Calculated properties

Within DFT-r2SCAN, tetragonal (P42/nmc) HfO$_{2}$ with uncompensated O vacancies on 3.12% of the O sites (constrained to polar-phase (111) (ε$_{biaxial}$ = +2%), own most stable orientation, Hf$_{32}$O$_{62}$ per cell) (remark: the same calculation in r2SCAN+rVV10 missed its lab check; the tetragonal cell is distorted, and is tetragonal only on average) is found to have a one third of the trace of the static dielectric tensor at fixed strain of 33.2, an out-of-plane static permittivity at fixed strain, fourfold axis about 55° from the film normal of 29.2, a smallest eigenvalue of the static ε$_{r}$ tensor at zero strain change of 17.2, a median principal value of the static relative permittivity tensor, constant strain of 33.2 and a largest principal low-frequency dielectric constant, clamped (fixed strain) of 49.4.

Within DFT (LDA), P42/nmc-phase ZrO$_{2}$ whose cation sites are 6.25% Ga and whose O sites are 1.56% vacant, the vacancies compensating the dopant (epitaxially strained to the (001) plane of the polar phase at -3% biaxial strain, in its own lowest-energy orientation, single Zr$_{30}$Ga$_{2}$O$_{63}$ SQS) (remark: the same calculation in r2SCAN+rVV10 missed its lab check) is found to have a one third of the trace of the static dielectric tensor at fixed strain of 32.6, a zero-frequency relative permittivity along the film normal at constant strain, with the tetrad axis parallel to the normal of 19.9, a smallest eigenvalue of the static ε$_{r}$ tensor at zero strain change of 19.9, a median principal value of the static relative permittivity tensor, constant strain of 35.8 and a largest principal low-frequency dielectric constant, clamped (fixed strain) of 42.0.

Within r2SCAN+rVV10, polar orthorhombic HfO$_{2}$ (space group 29) with a cation-site Si fraction of 6.25% ((001) epitaxial film, -1% biaxial strain, alloy modeled by one Hf$_{30}$Si$_{2}$O$_{64}$ SQS) (remark: not checked against measurements) is found to have a one third of the trace of the static dielectric tensor at fixed strain of 23.0, a κ along the surface normal of the film (static, fixed strain) of 25.7, a tr(ε$_{∞}$)/3 of 4.65, a static dielectric constant along the long a axis at fixed strain of 18.2, a strain-clamped static dielectric constant ε$_{bb}$ of 25.3 and an ε$_{c}$ at fixed strain (static, polar axis) of 25.7.

Within DFT-r2SCAN, P42/nmc-phase Hf$_{0.5}$Zr$_{0.5}$O$_{2}$ whose cation sites are 3.12% Be and whose O sites are 1.56% vacant, the vacancies compensating the dopant (epitaxially strained to the (111) plane of the polar phase at -2% biaxial strain, in its own lowest-energy orientation, single Zr$_{16}$Hf$_{15}$BeO$_{63}$ SQS) (remark: the same calculation in r2SCAN+rVV10 missed its lab check; the tetragonal cell is distorted, and is tetragonal only on average) is found to have a one third of the trace of the static dielectric tensor at fixed strain of 31.9, an out-of-plane static permittivity at fixed strain, fourfold axis about 55° from the film normal of 27.8, a smallest eigenvalue of the static ε$_{r}$ tensor at zero strain change of 17.9, a median principal value of the static relative permittivity tensor, constant strain of 31.8 and a largest principal low-frequency dielectric constant, clamped (fixed strain) of 46.1.

layer-doped t-ZrO$_{2}$ (P42/nmc, Sr cation fraction 6.25%, adjacent cation planes parallel to the polar phase's ac plane filled in succession, charge compensated by vacancies on 3.12% of the O sublattice) (supercell of Zr$_{30}$Sr$_{2}$O$_{62}$, σ$_{ij}$ = 0 for all components) was studied in DFT (LDA) (remark: the same calculation in r2SCAN+rVV10 missed its lab check), where its one third of the trace of the static dielectric tensor at fixed strain equals 32.9, its smallest eigenvalue of the static ε$_{r}$ tensor at zero strain change equals 29.3, its median principal value of the static relative permittivity tensor, constant strain equals 33.8 and its largest principal low-frequency dielectric constant, clamped (fixed strain) equals 35.5.

an anatase TiO$_{2}$ supercell of 8 formula units with 1 Gd substituting for Ti and 1 F for O (T = 0 K, single domain, strain fixed at the zero-stress geometry, most favorable configuration found, SG Cm, ideal anatase cell axes, a ≤ b) was studied in DFT-PBEsol (remark: the same calculation in r2SCAN+rVV10 missed its lab check; a very soft mode makes the permittivity uncertain along one axis; functionals disagree over twofold along one direction; the cell is polar, so this may be a frozen ferroelectric's response), where its average total (electronic + ionic) dielectric constant equals 123, its static dielectric constant along a equals 42.9, its b-axis static dielectric constant equals 300 and its static permittivity ε$_{c}$ equals 25.3.

an anatase TiO$_{2}$ supercell of 8 formula units with 1 Ti replaced by B and 1 H added interstitially (energetically most favorable arrangement found, stress-free cell (P1), referred to ideal anatase axes with a ≤ b, mechanically clamped single-domain response at 0 K) was studied in DFT (LDA) (remark: the same calculation in r2SCAN+rVV10 missed its lab check; the cell is polar, so this may be a frozen ferroelectric's response), where its average total (electronic + ionic) dielectric constant equals 35.5, its static dielectric constant along a equals 41.8, its b-axis static dielectric constant equals 44.5 and its static permittivity ε$_{c}$ equals 20.3.

tetragonal (P42/nmc) ZrO2 with uncompensated vacancies on 3.12% of the O sites (clamped to the polar phase's (001) plane at +2% biaxial strain, in its own lowest orientation, Zr32O62 cell) was studied in r2SCAN+rVV10 (remark: this method missed its lab check; the cell is held, and may deform if free; the atoms moved further after the cell was relaxed, which leaves some stress), where its one third of the trace of the static dielectric tensor at fixed strain equals 77.7, its clamped out-of-plane static dielectric constant with the c axis lying in the film plane equals 93.0, its smallest eigenvalue of the static ε$_{r}$ tensor at zero strain change equals 17.7, its median principal value of the static relative permittivity tensor, constant strain equals 70.0 and its largest principal low-frequency dielectric constant, clamped (fixed strain) equals 145.5.

Within DFT-r2SCAN, polar orthorhombic HfO$_{2}$ (space group 29) with cation-site Be at 3.12% and compensating O vacancies on 1.56% of the O sublattice ((111) epitaxial film, 0% biaxial strain, alloy modeled by one Hf$_{31}$BeO$_{63}$ SQS) (remark: not checked against measurements) is found to have a one third of the trace of the static dielectric tensor at fixed strain of 21.6, a κ along the surface normal of the film (static, fixed strain) of 22.3, a tr(ε$_{∞}$)/3 of 4.63, a static dielectric constant along the long a axis at fixed strain of 18.9, a strain-clamped static dielectric constant ε$_{bb}$ of 23.4 and an ε$_{c}$ at fixed strain (static, polar axis) of 22.4.

Within r2SCAN+rVV10, monoclinic HfO$_{2}$, space group P21/c (in-plane lattice fixed to the polar phase's (011) plane at +1% biaxial strain, most stable orientation of this phase) (remark: not checked against measurements) is found to have a one third of the trace of the static dielectric tensor at fixed strain of 19.0, a static permittivity normal to the film (at fixed strain, with its long axis in the film's plane and its twofold axis at about 45° to the film's normal) of 20.8, a tr(ε$_{∞}$)/3 of 4.64, a smallest eigenvalue of the static ε$_{r}$ tensor at zero strain change of 14.4, a median principal value of the static relative permittivity tensor, constant strain of 20.7 and a largest principal low-frequency dielectric constant, clamped (fixed strain) of 21.8.

polar orthorhombic (Pca21) HfO2 with Sr on 6.25% of the cation sites and compensating vacancies on 3.12% of the O sites ((111) film at +2% biaxial strain, one quasi-random Hf30Sr2O62 cell) was studied in DFT-PBEsol (remark: not checked against measurements; the polar phase is strongly distorted), where its one third of the trace of the static dielectric tensor at fixed strain equals 28.5, its κ along the surface normal of the film (static, fixed strain) equals 27.6, its tr(ε$_{∞}$)/3 equals 4.99, its static dielectric constant along the long a axis at fixed strain equals 22.7, its strain-clamped static dielectric constant ε$_{bb}$ equals 28.1 and its ε$_{c}$ at fixed strain (static, polar axis) equals 34.8.

a (111) superlattice composed of the perovskites SrTiO$_{3}$ and LaAlO$_{3}$ (3 and 1 cation planes in turn, stress-free, space group P1, pseudocubic axes a ≤ b ≤ c, single domain at 0 K and fixed strain) was studied in r2SCAN+rVV10 with PBEsol's Born charges and ε∞ (remark: this method missed its lab check; a very soft mode makes the permittivity uncertain normal to the layers; the cell is polar, so this may be a frozen ferroelectric's response; omits the quantum motion that keeps real SrTiO3 non-polar), where its average total (electronic + ionic) dielectric constant equals 66.3, its out-of-plane static relative permittivity equals 70.4, its static dielectric constant along a equals 62.8, its b-axis static dielectric constant equals 69.3 and its static permittivity ε$_{c}$ equals 66.8.

lanthanum-doped ZrO$_{2}$, monoclinic P21/c polymorph, 6.25% cation-site substitution, 1.56% of O sites vacant as compensation (epitaxially strained to the (001) plane of the polar phase at +2% biaxial strain, in its own lowest-energy orientation, single Zr$_{30}$La$_{2}$O$_{63}$ SQS) was studied in DFT-r2SCAN (remark: not checked against measurements), where its one third of the trace of the static dielectric tensor at fixed strain equals 21.2, its static out-of-plane κ at fixed strain, long and twofold axes in the film plane equals 24.0, its tr(ε$_{∞}$)/3 equals 4.79, its smallest eigenvalue of the static ε$_{r}$ tensor at zero strain change equals 18.0, its median principal value of the static relative permittivity tensor, constant strain equals 21.6 and its largest principal low-frequency dielectric constant, clamped (fixed strain) equals 24.0.

Within DFT-r2SCAN, t-phase ZrO$_{2}$ (space group P42/nmc) with 12.5 cation% Ce (epitaxially strained to the (001) plane of the polar phase at -2% biaxial strain, in its own lowest-energy orientation, single Zr$_{28}$Ce$_{4}$O$_{64}$ SQS) (remark: the same calculation in r2SCAN+rVV10 missed its lab check) is found to have a one third of the trace of the static dielectric tensor at fixed strain of 50.0, a zero-frequency relative permittivity along the film normal at constant strain, with the tetrad axis parallel to the normal of 20.5, a smallest eigenvalue of the static ε$_{r}$ tensor at zero strain change of 20.5, a median principal value of the static relative permittivity tensor, constant strain of 56.5 and a largest principal low-frequency dielectric constant, clamped (fixed strain) of 73.1.

monoclinic (P21/c) Hf0.5Zr0.5O2 with La on 6.25% of the cation sites and Ta on 6.25% of the cation sites (clamped to the polar phase's (001) plane at 0% biaxial strain, in its own lowest orientation, one quasi-random Hf14Zr14La2Ta2O64 cell) was studied in DFT-PBEsol (remark: not checked against measurements), where its one third of the trace of the static dielectric tensor at fixed strain equals 20.9, its static ε$_{zz}$ at fixed strain, z along the film normal, the long axis along z and the twofold axis normal to z equals 17.1, its tr(ε$_{∞}$)/3 equals 5.20, its smallest eigenvalue of the static ε$_{r}$ tensor at zero strain change equals 16.9, its median principal value of the static relative permittivity tensor, constant strain equals 22.4 and its largest principal low-frequency dielectric constant, clamped (fixed strain) equals 23.4.

monoclinic (P21/c) ZrO2 with Lu on 6.25% of the cation sites and Ta on 6.25% of the cation sites (stress-free, one quasi-random Zr28Lu2Ta2O64 cell) was studied in DFT (LDA), where its one third of the trace of the static dielectric tensor at fixed strain equals 19.7, its smallest eigenvalue of the static ε$_{r}$ tensor at zero strain change equals 15.9, its median principal value of the static relative permittivity tensor, constant strain equals 20.6 and its largest principal low-frequency dielectric constant, clamped (fixed strain) equals 22.5.

polar orthorhombic (Pca21) Hf0.5Zr0.5O2 with In on 12.5% of the cation sites and Nb on 12.5% of the cation sites (stress-free, one quasi-random Hf12Zr12In4Nb4O64 cell) was studied in DFT-PBEsol, where its one third of the trace of the static dielectric tensor at fixed strain equals 26.1, its static dielectric constant along the long a axis at fixed strain equals 22.8, its strain-clamped static dielectric constant ε$_{bb}$ equals 28.6 and its ε$_{c}$ at fixed strain (static, polar axis) equals 27.0.

t-phase Hf$_{0.5}$Zr$_{0.5}$O$_{2}$ (space group P42/nmc) with 6.25 cation% Ce (stress-free, Hf$_{15}$Zr$_{15}$Ce$_{2}$O$_{64}$ SQS supercell, one configuration) was studied in DFT-HSE06 (remark: the same calculation in r2SCAN+rVV10 missed its lab check; functionals disagree widely), where its one third of the trace of the static dielectric tensor at fixed strain equals 63.7, its smallest eigenvalue of the static ε$_{r}$ tensor at zero strain change equals 19.1, its median principal value of the static relative permittivity tensor, constant strain equals 84.4 and its largest principal low-frequency dielectric constant, clamped (fixed strain) equals 87.7.

Within DFT-r2SCAN, La/Ta co-substituted Pca2₁ ZrO$_{2}$ (La on 6.25% of cation sites, Ta on 6.25% of cation sites) ((001) epitaxial film, 0% biaxial strain, alloy modeled by one Zr$_{28}$La$_{2}$Ta$_{2}$O$_{64}$ SQS) (remark: not checked against measurements) is found to have a one third of the trace of the static dielectric tensor at fixed strain of 28.1, a κ along the surface normal of the film (static, fixed strain) of 30.4, a tr(ε$_{∞}$)/3 of 5.05, a static dielectric constant along the long a axis at fixed strain of 23.2, a strain-clamped static dielectric constant ε$_{bb}$ of 30.8 and an ε$_{c}$ at fixed strain (static, polar axis) of 30.4.

Within DFT-HSE06, N-doped Pca2₁ Hf$_{0.5}$Zr$_{0.5}$O$_{2}$ with N substituting on 9.38% of the anion sublattice and compensating O vacancies on 4.69% of O sites (stress-free, Hf$_{16}$Zr$_{16}$O$_{55}$N$_{6}$ SQS supercell, one configuration) (remark: the polar phase is strongly distorted; a more distorted form of the stress-free polar phase is lower) is found to have a one third of the trace of the static dielectric tensor at fixed strain of 24.3, a static dielectric constant along the long a axis at fixed strain of 21.6, a strain-clamped static dielectric constant ε$_{bb}$ of 24.8 and an ε$_{c}$ at fixed strain (static, polar axis) of 26.6.

Within DFT (LDA), polar orthorhombic ZrO$_{2}$ (space group 29) with a cation-site Ce fraction of 6.25% ((001) epitaxial film, +2% biaxial strain, alloy modeled by one Zr$_{30}$Ce$_{2}$O$_{64}$ SQS) (remark: not checked against measurements) is found to have a one third of the trace of the static dielectric tensor at fixed strain of 28.1, a κ along the surface normal of the film (static, fixed strain) of 29.1, a tr(ε$_{∞}$)/3 of 5.67, a static dielectric constant along the long a axis at fixed strain of 23.8, a strain-clamped static dielectric constant ε$_{bb}$ of 31.4 and an ε$_{c}$ at fixed strain (static, polar axis) of 29.1.

rock-salt MgO ((111) film clamped to the lattice of NbN, space group R-3m, pseudocubic axes a ≤ b ≤ c, single domain at 0 K and fixed strain) was studied in r2SCAN+rVV10 with PBEsol's Born charges and ε∞ (remark: not checked against measurements; r2SCAN+rVV10 misses the rise in permittivity seen in real (Be,Mg)O films), where its average total (electronic + ionic) dielectric constant equals 12.8, its static out-of-plane permittivity equals 12.4, its static dielectric constant along a equals 12.8, its b-axis static dielectric constant equals 12.8 and its static permittivity ε$_{c}$ equals 12.8.

Within DFT-HSE06, nickel-doped HfO$_{2}$, monoclinic P21/c polymorph, 3.12% cation-site substitution, 1.56% of O sites vacant as compensation (stress-free, Hf$_{31}$NiO$_{63}$ SQS supercell, one configuration) is found to have a one third of the trace of the static dielectric tensor at fixed strain of 17.1, a smallest eigenvalue of the static ε$_{r}$ tensor at zero strain change of 14.2, a median principal value of the static relative permittivity tensor, constant strain of 18.4 and a largest principal low-frequency dielectric constant, clamped (fixed strain) of 18.7.

Within DFT-PBEsol, perovskite SrTiO$_{3}$:Ba (1 Ba_Sr per 4 f.u.) ((111) film at 0% biaxial strain, space group Pm, pseudocubic axes a ≤ b ≤ c, single domain at 0 K and fixed strain) (remark: the same calculation in r2SCAN+rVV10 missed its lab check; for one orientation of the dopants; the cell is polar, so this may be a frozen ferroelectric's response; omits the quantum motion that keeps real SrTiO3 non-polar) is found to have an average total (electronic + ionic) dielectric constant of 175, a static out-of-plane permittivity of 205, a static dielectric constant along a of 228, a b-axis static dielectric constant of 148 and a static permittivity ε$_{c}$ of 148.